DFT results

At the PBEsol level, tetragonal N1 Sc3 Si1 (space group No. 127) shows a bulk modulus of 126 GPa.
At the PBEsol level, monoclinic BeMn₃S₄ (beryllium manganese sulfide) (space group No. 8) shows a bulk modulus of 60 GPa.
According to MACE-MPA-0 (machine-learned potential), tetragonal YZrCu intermetallic (space group No. 129) has a bulk modulus of 72 GPa.
At the r2SCAN level, Sr2Au (space group Fm-3m) shows a bulk modulus of 27 GPa.